CsRbCl2 [R-3m] | PBE | formation energy per atom -1.98 eV atom⁻¹
half-Heusler ScNiSb [F-43m] | LDA | VRH Poisson's ratio 0.250 | isotropic aggregate V_P 5.809 km s⁻¹ | polycrystalline transverse sound velocity 3.352 km s⁻¹ | Debye temperature from elastic constants 424.6 K
TeSe3 [No. 123] | PBEsol | cell volume per atom 24.1 Å³/atom
Rh (rhodium), 15 GPa | MS2 | density of states within about 0.2 eV of the Fermi energy 1.105 states/eV per atom | average band velocity magnitude at E_F 6.794 10⁵ m/s
Fe4Ni [R-3m] | SevenNet-0 (machine-learned potential) | formation energy per atom 0.01 eV atom⁻¹
Hf2GeSiO8 [No. 35] | PBE | cell volume per atom 10.7 Å³/atom
Ti2TaVO8 [No. 35] | PBEsol | cell volume per atom 10.5 Å³/atom
TiSiO4 (titanium orthosilicate) [No. 65], -0.75% uniaxial strain parallel to [100] | RPBE | cell volume per atom 9.6 Å³/atom